DFT results

According to r2SCAN+rVV10, the reaction Si-O + HBr → Si-Br + H-O of one molecule with one Si-O bond in amorphous-phase La₂Si₂O₇ (local environment of one typical 1.63 Å bond: 4 O around the attacked Si, 1 Si and 2 La around the leaving O, whose remaining bonds make 103° and 134° with that bond) (remark: a learned potential made the glass; other bonds change too; the molecule splits at another bond first) has a ΔZPE of reaction (vs. free molecule + bare glass) of 0.13 eV.
At the r2SCAN+rVV10 level, the etch step (*N)SiF3 + COF2(g) → *N(COF) + SiF4(g) (COF2 breaking the last Si-N back bond; once the site has reacted with 2 HF; the site also has a dative bond) on β-Si₃N₄(0001) (NH₂: 6.0 nm⁻², NH: 6.0 nm⁻²) (simulation box with 1.50 nm² in-plane area) (remark: other bonds change too; the reference surface relaxed to a lower form) shows a ΔZPE of reaction (isolated reactants to isolated products) of 0.01 eV.
At the r2SCAN+rVV10 level, the reaction Si-O + NH3 → Si-NH2 + H-O of one molecule with one Si-O bond in amorphous SiO2 of low density (at one 1.61 Å bond picked as typical, with the attacked Si bonded to 4 O, and the leaving O to 2 Si at an angle of 146° to the bond) (remark: the glass is a bond-switching model) shows a ΔZPE of reaction (vs. free molecule + bare glass) of 0.08 eV.
According to r2SCAN+rVV10, the reaction Ta-O + H2S → Ta-SH + H-O of one molecule with one Ta-O bond in amorphous Ta2O5 (at one 1.84 Å bond picked for a low transition state, with the attacked Ta bonded to 6 O, and the leaving O to 2 Ta at an angle of 141° to the bond) (remark: a learned potential made the glass; other bonds change too; the attacked bond doesn't fully break) has a ΔZPE of reaction (vs. free molecule + bare glass) of 0.18 eV.
According to r2SCAN+rVV10, the reaction Te-O + NH3 → Te-NH2 + H-O of one molecule with one Te-O bond in amorphous TeO2 (at one 1.99 Å bond picked as typical, with the attacked Te bonded to 4 O, and the leaving O to 2 Te at an angle of 123° to the bond) (remark: a learned potential made the glass; other bonds change too; the attacked bond doesn't fully break) has a ΔZPE of reaction (vs. free molecule + bare glass) of 0.10 eV.
According to r2SCAN+rVV10, the reaction NH3(g) → NH2* + H* (dissociative adsorption; NH2 goes to the Ga atom and H to the N atom) at two bonded surface atoms (bare Ga and bare N) on clean GaN(10-10), strained by −1.5% in its plane (1.28 nm² cell) (remark: a state may be no true minimum) has a ΔE_ZPE of the product state, referenced to the separated reactants of 0.07 eV.
According to r2SCAN+rVV10, the etch step (*Ge)2GeBr2 + HF(g) → (*Ge)GeBr2F + *GeH (HF breaking the Ge-Ge back bond; once the site has reacted with 1 Br2) on Ge(111) with one Br bonded to every outermost Ge atom (periodic surface cell, 1.25 nm² in area) (remark: an adsorbed atom starts beneath the surface; includes the strain of a crowded layer; its electronic state is in doubt; other bonds change too; the path was followed in a higher electronic state) has a zero-point contribution to the reaction energy, referenced to the separated reactants and taken to the product of -0.02 eV.
According to r2SCAN+rVV10, the ligand transfer F* + SiCl4 → Cl* + SiFCl3, which hands Cl to a top Al atom (originally bonded to 2 O and 2 F; already with 1 Cl in place of as many F) on fluorinated α-Al₂O₃(0001), θ(F) = 10.2 nm⁻² (periodic surface cell, 1.37 nm² in area) (remark: other bonds change too; the product has a lower form; the starting surface has a lower form) has a ΔZPE of reaction (separated reactants → separated products) of 0.01 eV.